{"compound": "monoclinic Ca₂Y₄HfTiP₈", "space_group": "C2/m", "method": "PET-OMAD-S (machine-learned potential)", "E_f [eV atom⁻¹]": -1.38}
{"compound": "monoclinic Hg₇Se₂Te₅", "space_group": "Cm", "method": "HSE06", "E_f [eV atom⁻¹]": -0.28}
{"compound": "monoclinic PbN₃Br", "space_group": "P2₁/m", "method": "SevenNet-l3i5 (machine-learned potential)", "E_f [eV atom⁻¹]": -0.05}
{"compound": "monoclinic Nb₃VS₁₀", "space_group": "Pm", "method": "PET-MAD-S 1.6+D3(BJ) (machine-learned potential)", "E_f [eV atom⁻¹]": -0.82}
{"compound": "rhombohedral Pb₂Cd₂SnSe₅", "space_group": "R3̄m", "method": "SevenNet-0 (machine-learned potential)", "E_f [eV atom⁻¹]": -0.52}
{"compound": "monoclinic Cs₃Bi₃S₃Te₂Se", "space_group": "Cm", "method": "MACE-MPA-0 (machine-learned potential)", "E_f [eV atom⁻¹]": -0.72}
{"compound": "trigonal Ni₅AgIn₉", "space_group": "P31m", "method": "SCAN+rVV10", "remark": "doubtful: it includes the strain energy of another functional's geometry", "E_f [eV atom⁻¹]": -0.17}
{"compound": "tetragonal Sr₂AgSbO₆", "space_group": "I4/m", "method": "LAK", "E_f [eV atom⁻¹]": -2.02}